First-principles data

BiSbTe3 in P2/m, P on Sb's site, an ordered alloy by HSE06 (remark: this method missed its lab check) => only stable charge 0.00 e